DFT results

r²SCAN predicts that intermetallic CaScZn17 (#160) has a Bader volume averaged over Ca sites of 13.6 Å³, a Bader volume averaged over Sc sites of 13.1 Å³ and a Bader volume averaged over Zn sites of 15.6 Å³.
r2SCAN+rVV10 predicts that CaY2Te4 (calcium yttrium telluride) (#10) has a Bader volume averaged over Ca sites of 14.7 Å³, a Bader volume averaged over Y sites of 16.3 Å³ and a Bader volume averaged over Te sites of 47.8 Å³.
r²SCAN predicts that CoTa3S6 (cobalt tantalum sulfide) (#182) has a Bader volume averaged over Co sites of 10.4 Å³, a Bader volume averaged over Ta sites of 13.0 Å³ and a Bader volume averaged over S sites of 20.7 Å³.
r²SCAN predicts that intermetallic Co5ZnGa4 (#123) has a Bader volume averaged over Co sites of 12.0 Å³, a Bader volume averaged over Zn sites of 11.3 Å³ and a Bader volume averaged over Ga sites of 11.4 Å³.
r²SCAN predicts that holmium nickel borocarbide (HoNi2B2C) (#139) has a Bader volume averaged over Ho sites of 13.8 Å³, a Bader volume averaged over Ni sites of 11.7 Å³, a Bader volume averaged over B sites of 6.5 Å³ and a Bader volume averaged over C sites of 13.6 Å³.
r²SCAN predicts that C15 Al2Sc has a Bader volume averaged over Sc sites of 12.9 Å³ and a Bader volume averaged over Al sites of 20.5 Å³.
r²SCAN gives BaMn2NP (#63) a Bader volume averaged over Ba sites of 26.7 Å³, a Bader volume averaged over Mn sites of 12.0 Å³, a Bader volume averaged over P sites of 26.6 Å³ and a Bader volume averaged over N sites of 16.4 Å³.
r²SCAN predicts that CrPt12Al3 (P4/mmm) has a Bader volume averaged over Cr sites of 9.5 Å³, a Bader volume averaged over Pt sites of 17.6 Å³ and a Bader volume averaged over Al sites of 5.1 Å³.
r2SCAN+rVV10 gives K2CuP (potassium copper phosphide) (#63) a Bader volume averaged over K sites of 21.8 Å³, a Bader volume averaged over Cu sites of 22.8 Å³ and a Bader volume averaged over P sites of 35.4 Å³.
r2SCAN+rVV10 gives Sr6AuP2N (P21/c) a Bader volume averaged over Sr sites of 22.1 Å³, a Bader volume averaged over Au sites of 48.6 Å³, a Bader volume averaged over P sites of 44.2 Å³ and a Bader volume averaged over N sites of 23.1 Å³.
r²SCAN gives Zr3PdPt2Zn2Al (Amm2) a Bader volume averaged over Zr sites of 13.8 Å³, a Bader volume averaged over Pd sites of 23.5 Å³, a Bader volume averaged over Pt sites of 26.3 Å³, a Bader volume averaged over Zn sites of 15.2 Å³ and a Bader volume averaged over Al sites of 9.0 Å³.
r2SCAN+rVV10 predicts that intermetallic Sr2Bi3 (#71) has a Bader volume averaged over Sr sites of 21.7 Å³ and a Bader volume averaged over Bi sites of 44.0 Å³.